Simulation summary

r²SCAN+rVV10//rev-vdW-DF2 predicts that the ZrCpCl3 + AlH3 → ZrCpCl2 + AlH3Cl reaction on Al-terminated ZrAl3(110) in the D0_23 structure, all species adsorbed (remark: the same calculation in rev-vdW-DF2 missed its lab check; the saddle is mainly another motion than the bond's breaking; further bonds break past the saddle) has a ΔE‡ from the separately adsorbed reactants of 0.53 eV. r²SCAN+rVV10//rev-vdW-DF2 gives the reaction Rh(acac)(cod)* + O* → Rh(CH3C(O)CHC(CH2)O)(cod)* + OH* on Rh(211) (acac: acetylacetonate, cod: 1,5-cyclooctadiene) (remark: the same calculation in rev-vdW-DF2 missed its lab check; the barrier may be too low, as DFT didn't follow the whole path; the barrier may be far too high, as the path may not begin at the reactant's lowest pose; the slab's lower magnetic state isn't used) a ΔE‡ from the separately adsorbed reactants of 1.12 eV.